Calculated properties

| Formula | System | Functional | Remark | Result |
|---|---|---|---|---|
| Si–Ge bond oxidation in SiF3-Ge(GeH3)3 (SiGe model cluster) by aqueous HO2⁻ | with 3 extra water molecules treated explicitly, 1 mol L⁻¹ etchant, oxidation via a multistep mechanism | ωB97M-V/SMD//B3LYP-D4 | this method missed its lab check; no saddle was found, so a constrained structure stands in for it | electronic energy of the first transition state (Si-O bond formation) relative to the separated reactants -31.5 kJ/mol |
| the aqueous oxidation of the Si-Ge bond of Si(OH)3-Ge(GeH3)3 (a cluster model of SiGe) by HO2⁻ | 3 further explicit waters, etchant at 1 mol/L, multistep oxidation | ωB97M-V/SMD//B3LYP-D4 | this method missed its lab check | electronic energy of the first transition state (Si-O bond formation) relative to the separated reactants -55.2 kJ/mol; relative electronic energy of the adduct intermediate (separated reactants set to zero) -80.0 kJ/mol; electronic energy of transition state 2 with respect to the isolated reactants, Ge-O formation, Si-Ge cleavage, O-O cleavage and H transfer -60.8 kJ/mol; ΔE_elec of the product complex vs. separated reactants -535.0 kJ/mol |
| splitting of Ge(OH)-OGeOH (GeO model cluster) at the Ge–O bond by H2O2 (its O–O bond remaining unbroken) under aqueous conditions | 3 extra explicit H2O, [etchant] = 1 M, associative pathway | ωB97M-V/SMD//B3LYP-D4 | this method missed its lab check; no saddle was found, so a constrained structure stands in for it | electronic energy of the first transition state (Ge-O bond formation) relative to the separated reactants -26.0 kJ/mol; electronic energy of the third transition state relative to the separated reactants (Ge-O forms and Ge-O breaks) -28.3 kJ/mol |
| the aqueous cleavage of the P-O bond of PH(O)(OCH2CH3)-OCH2CH3 by acid hydrolysis with H3O⁺ | 3 further explicit waters, etchant at 1 mol/L, associative path | ωB97M-V/SMD//B3LYP-D4 | this method missed its lab check; probably too high, as the hydronium must stay beside the bond | electronic energy of the first saddle point (P–O bond making with 2 H transfers) relative to the separated-reactant asymptote 43.2 kJ/mol; electronic energy at the third saddle point (breaking P···O bond, transfer of H) with the separated reactants taken as zero 28.1 kJ/mol |
| aqueous cleavage of the In-O bond of [In(OH)3-OSi(OH)3]⁻ (a cluster model of a silicate of In) by H2O2 (keeping its O-O bond) | 1 M etchant, 3 more waters treated explicitly, bond from the metal to the incoming group forms first | ωB97M-V/SMD//B3LYP-D4 | this method missed its lab check; includes the metal's uptake of water; the metal may hold too few waters; forms with a further bridge, which can be much lower, were left out | electronic energy of the first transition state (In-O bond formation) relative to the separated reactants -73.8 kJ/mol; electronic energy of the second reaction intermediate referenced to the free reactants (before bond cleavage, metal bearing a new non-water ligand) -60.8 kJ/mol |
| water-induced Si–O bond scission in aqueous SiF3-OSiH3 (a molecular model of SiO2) | neat H₂O, associative path, 2 added explicit H₂O | ωB97M-V/SMD//B3LYP-D4 | this method missed its lab check; no saddle was found, so a constrained structure stands in for it | electronic energy of the first transition state (Si-O bond formation) relative to the separated reactants -21.6 kJ/mol |
| OH⁻ attack on a SiF3-Ge(GeH3)3 cluster representing SiGe with Si–Ge bond rupture in aqueous medium | 3 extra explicit H2O, [etchant] = 1 M, associative pathway | ωB97M-V/SMD//B3LYP-D4 | this method missed its lab check; no saddle was found, so a constrained structure stands in for it | ΔE_elec of TS1 (Si–O formation, H transfer) vs. separated reactants -24.9 kJ/mol |
| Si–Si bond-breaking reaction between OH⁻ and SiF3-Si(GeH3)3, a cluster model for SiGe, in water | 3 extra explicit H2O, [etchant] = 1 M, associative pathway | ωB97M-V/SMD//B3LYP-D4 | this method missed its lab check | electronic energy of the first saddle point (Si–O bond making with 2 H transfers) relative to the separated-reactant asymptote -21.1 kJ/mol; electronic energy of formation of the first intermediate (adduct) from the isolated reactants -150.0 kJ/mol; electronic energy at the second saddle point (forming Si···O bond) with the separated reactants taken as zero -117.9 kJ/mol; ΔE_el(separated reactants → adduct IM2) -125.8 kJ/mol; electronic energy of the third transition state relative to the separated reactants (Si-Si breaks) -100.6 kJ/mol; third-intermediate electronic energy relative to separated reactants, after bond scission with a new group on the centre -124.7 kJ/mol |